Within HSE, Sc2MgSi2 (space group P4/mbm) (remark: doubtful) is found to have an electronic DOS in a window of about ±0.2 eV centered on the Fermi energy of 0.242 states/eV per atom. MnPd2Sn (space group Fm-3m) was studied in PBEsol+DMFT, where its largest lasting magnetic moment of any d shell in the paramagnetic regime equals 3.947 μB and its max. instantaneous d moment equals 4.027 μB. Within rev-vdW-DF2, tetragonal Hf4Si2AsPTe4 (space group I-42m) (remark: doubtful: it includes the strain energy of another functional's geometry) is found to have a formation energy referenced to the P-4m2 phases of Hf2SiAsTe2 and Hf2SiPTe2 of 1.393 meV/atom. Within BEEF-vdW, Hf2ZrTe4SSe (space group Cm) is found to have a theoretical E_gap of 0.0 eV. hexagonal LaIrGe (space group P6_3/mmc) was studied in HSE, where its electronic DOS in a window of about ±0.2 eV centered on the Fermi energy equals 0.646 states/eV per atom. hexagonal EuIr3B2 (space group P6/mmm) was studied in PET-OMat-S (machine-learned potential), where its volume equals 14 Å^3/atom. Within HSE, rhombohedral B4AlN2As3 (space group R3m) (remark: doubtful) is found to have a theoretical E_gap of 0.4 eV. Within WC, rhombohedral cesium dichlorobromide (space group R-3m) is found to have a CBM effective mass of 0.91 mₑ. orthorhombic Ga3InP3Sb (space group Amm2) was studied in GFN1-xTB (tight binding), where its lowest Γ-point phonon frequency excluding acoustic modes (imaginary reported as negative) equals 38.09 cm^-1. orthorhombic ruthenium diboride (+2.25% [001]/[100] shear strain) was studied in MS2, where its electronic DOS in a window of about ±0.2 eV centered on the Fermi energy equals 0.183 states/eV per atom. Within PET-OMat-S (machine-learned potential), orthorhombic PtPdCoNi (space group Imma) is found to have a volume of 13 Å^3/atom. trigonal BaCaCu2Si2 (space group P-3m1) was studied in r2SCAN+SOC, where its electronic DOS in a window of about ±0.2 eV centered on the Fermi energy equals 0.648 states/eV per atom.